Task: estimate the HSE06 result for tetragonal LiInO₂.
Answer: net magnetization 0.00 μB per atom

Q: What does r²SCAN give for Ta₅W₃ [P4/mmm]?
A: The width of the hyperbolic energy window is 0.00 eV, the C* (CIE L*C*h) is 2, the lightness L* is 77, the CIELAB a* is -1, the b* is 2 and the minimum ħω_p over polarizations is 5.59 eV.

In the lab, Bi2O3 (phase not stated) shows a band gap of 2.8 eV (300 K, direct).
Q: What does HSE06 give for HP-Bi₂O₃ [P31c]?
A: The calculated Eg is 2.73 eV.

Task: estimate the r²SCAN+rVV10 result for NaAsS₂ [P2₁/c].
Answer: net magnetization 0.00 μB per atom

Q: What does r²SCAN give for defect chalcopyrite ZnGa₂S₄?
A: The atomic volume is 20.9 Å^3/atom.

Q: What does r²SCAN+U give for TmCrO₃ [Pnma]?
A: The shear modulus is 110 GPa and the Young's modulus is 282 GPa.

Q: What does r²SCAN with independent particles and HSE06's gap, at 589 nm give for rhombohedral LaGaO₃?
A: The double refraction at 589 nm (if that is longer than the direct-gap wavelength) is 0.048 and the refractive index n at 589 nm (below the direct band gap) is 2.10.

Task: estimate the r²SCAN result for Ca₂Au₆Si₃ [R-3c].
Answer: atomic volume 18.8 Å^3/atom

Q: What does DD-r²SCANH with spin-orbit coupling give for BaLu₂O₄ [Pnma]?
A: The DD-r2SCANH minimum direct gap minus fundamental gap is 0.00 eV.

Q: What does r²SCAN give for B₆P (0001) [R-3m] (remark: may be polar)?
A: The surface formation energy is 3.14 J/m^2.

Task: estimate the r²SCAN result for ordered ScSb₀.₅P₀.₅ [P6₃/mmc].
Answer: incompressibility 85 GPa

Task: estimate the r²SCAN+U result for olivine-type LiMgAsO₄ (010) (remark: may be polar).
Answer: surface formation energy 1.30 J/m^2

Q: What does r²SCANh give for Ba₂CdTeO₆ [R-3]?
A: The high-frequency dielectric constant ε∞ is 3.90, the lowest zone-centre optical mode frequency is 25 cm⁻¹ and the maximum zone-center phonon frequency with LO-TO splitting is 751 cm⁻¹.

Task: estimate the r²SCAN result for Ta4FeGa [P3m1].
Answer: atomic volume 16.3 Å^3/atom

As measured, Li2HgSnSe4 (Pmn21) has a band gap of 1.93 eV (single crystal).
Task: estimate the HSE06 result for Li₂HgSnSe₄ [I-42m].
Answer: calculated Eg^dir 1.78 eV

Task: estimate the HSE06 result for RaGe₄O₉ [P321].
Answer: enthalpy of formation -1.96 eV per atom

Task: estimate the r²SCAN+rVV10 result for RbCu₂TaSe₄ [Ama2].
Answer: mass per unit volume 5.67 g/cm^3, energy relative to competing phases -11 meV/atom and cohesive energy per atom 4.39 eV per atom

Q: What does HSE06 give for Th3P4-type Hf₃N₄?
A: The Nv*K* (electrons, HSE06) is 1.9, the effective mass m* of electrons along the axis of smallest mass from the HSE06 hybrid functional is 0.41 m_e, the HSE06 electron effective mass along the heaviest direction is 0.41 m_e, the minimum same-k energy spacing from the lowest conduction band to the next near the conduction band minimum in HSE06 is 0.00 eV, the assured Fermi surface complexity factor for electrons from HSE06 is 1.9 and the assured DOS mass md* for electrons from HSE06 is 0.63 m_e.

Task: estimate the r²SCAN+rVV10 result for GeSiSe3 [C2/m].
Answer: mass per unit volume 4.45 g/cm^3, energy relative to competing phases 63 meV/atom and cohesive energy per atom 3.73 eV per atom

Q: What does r²SCAN give for Mg₃Si₉B₃₆C [R3m]?
A: The shear modulus is 128 GPa and the Young's modulus is 306 GPa.

Task: estimate the r²SCAN+rVV10 result for ZnSc2S4 [Fd-3m].
Answer: atomic volume 20.4 Å^3/atom

Q: What does r²SCAN give for SmAgIn₂ [I4/mmm]?
A: The mass per unit volume is 8.57 g/cm^3, the energy relative to competing phases is 8 meV/atom and the density of states at the Fermi level is 0.33 per eV per atom.

Task: estimate the r²SCAN result for ScInS₃ [R3c].
Answer: ε_elec from r2SCAN 7.68

Task: estimate the r²SCAN result for CaSnTeO₆ [P312].
Answer: mass per unit volume 5.25 g/cm^3, energy relative to competing phases -16 meV/atom and cohesive energy per atom 4.69 eV per atom

Task: estimate the linear response in r²SCAN result for ErTl [Pm-3m].
Answer: EPC constant λ 0.42

Task: estimate the r²SCAN result for Ca₃Al₂O₆ [R-3].
Answer: incompressibility 113 GPa

Q: What does r²SCAN, quasi-harmonic to first order give for ordered Ge₀.₅Si₀.₅O₂ [I-4]?
A: The r2SCAN-calculated average linear thermal expansivity at room temperature is 5.1 10⁻⁶/K, the mean linear CTE (300–1000 K, r2SCAN) is 7.0 10⁻⁶/K, the r2SCAN Grüneisen parameter γ at room temperature is 0.23, the αV BT (300 K, r²SCAN) is 0.40 MPa/K, the αa (300 K, r2SCAN) is 10.5 10⁻⁶/K and the axial thermal expansivity along b at room temperature from r²SCAN is 10.5 10⁻⁶/K.

Task: estimate the r²SCAN result for ScZr2N2 [Immm].
Answer: phonon contribution to the resistivity at room temperature along the best-conducting axis 29.86 μΩ-cm

Task: estimate the Ziman's formula (on r²SCAN's electron-phonon coupling, with PBEsol's spin-orbit correction) result for TaMo [Cmmm].
Answer: relative increase in electron-phonon resistivity with temperature at room temperature in r²SCAN (spin-orbit correction included, if any) 0.368 % per K

Q: What does r²SCAN give for Ca₂MgAl₂Si₃O₁₂ [P-1]?
A: The net magnetization is 0.00 μB per atom.

Task: estimate the r²SCAN result for Zr₂Ir [I4/mcm].
Answer: width of the hyperbolic energy window 0.00 eV, C* (CIE L*C*h) 5, lightness L* 79, CIELAB a* -3, b* 3 and minimum ħω_p over polarizations 3.40 eV

Task: estimate the r²SCAN+rVV10 result for Tl₃BSe₂S [P2₁/m].
Answer: atomic volume 26.4 Å^3/atom